DFT results

At the GGA-PBEsol level, SnPb$_{5}$S$_{3}$Se$_{3}$ (space group Cm) shows an energy of formation of -0.52 eV/atom.
At the r2SCAN meta-GGA level, a (010)-oriented surface of Sr$_{2}$HgAsSb (space group Cmc2$_{1}$) (16.7 Å film) shows an electron affinity of 2.21 eV.
According to HISS, a sheet of InSiTe3 has an ionization energy of 5.95 eV.
At the r2SCAN meta-GGA level, a neutral Ti-on-P antisite defect (Ti$_{\mathrm{P}}$) in TiPt$_{5}$P (space group P4/mmm) (28-atom cell, from the pure elements) shows a defect formation energy of -0.65 eV.
According to MS-B86bl, Ca$_{2}$AgGa$_{5}$ (space group P2$_{1}$/m) has a density of states within about 0.4 eV of the Fermi level of 0.298 states/eV per atom.
According to GGA-PBEsol, Ru$_{2}$CuO$_{6}$ (space group P4$_{2}$/mnm) has a lowest optical phonon at the zone centre (negative if imaginary) of 109.9 cm⁻¹.
At the r2SCAN+rVV10 level, Sr$_{2}$ZnPBi (space group Cmc2$_{1}$) (remark: doubtful: the gap is so narrow that the bands may be crossed or inverted) shows a calculated smallest direct gap of 0.029 eV.
At the HSE06+D3(BJ) level, an As substitutional on O (As$_{\mathrm{O}}$) (site 1 of 2) in Sn$_{3}$O$_{4}$ (space group P2$_{1}$/c) (1 in 16) (remark: doubtful: it includes the strain energy of another functional's geometry) shows a substitution energy of 5.51 eV.
According to HISS, a (110)-oriented surface of Cs$_{2}$Ni$_{3}$S$_{4}$ (space group Fmmm) (7.6 Å film) has a net moment of 0.15 μB/atom.
At the r2SCAN meta-GGA level, the (100) surface of BaCaCuO3 (space group C2/m) (6.2 Å film) shows a density of states within about 0.2 eV of the Fermi level of 0.110 states/eV per atom.
At the r2SCAN meta-GGA level, the neutral N vacancy (V$_{\mathrm{N}}$) (next to 4 In and 2 Sc) in ScInN$_{2}$ (space group C2/c) (32-atom cell) shows a mean outward shift of the defect site's first shell of neighbours of -0.003 Å and a largest shift of a host atom of 0.144 Å.
At the r2SCAN meta-GGA level, the neutral Mg vacancy (V$_{\mathrm{Mg}}$) in BaMgPF (space group P4/nmm) (64-atom cell) shows a mean outward shift of the defect site's first shell of neighbours of 0.068 Å and a largest shift of a host atom of 0.071 Å.
At the HSE06 hybrid DFT level, a neutral Cu-on-P antisite defect (Cu$_{\mathrm{P}}$) (10-fold site) in Cs$_{3}$RbCu$_{2}$P$_{2}$ (space group Pm) (32-atom cell) shows a calculated widest gap near the Fermi level of 0.733 eV and a calculated gap between filled and empty levels of 0.733 eV.
According to SevenNet-l3i5 (machine-learned potential), a Cl substitutional on C (Cl$_{\mathrm{C}}$) in AgBC$_{4}$N$_{4}$ (space group P$\bar{4}$3m) (1 in 12) has a substitution energy of 2.69 eV.
At the HSE06 hybrid DFT level, Ag$_{3}$Rh$_{3}$Co$_{6}$Al$_{4}$ (space group Cm) shows a net moment of 0.72 μB/atom.
At the MACE-MPA-0 (machine-learned potential) level, Ta$_{2}$WMoC$_{4}$ (space group P3m1) shows a lowest optical phonon at the zone centre (negative if imaginary) of 74.49 cm⁻¹.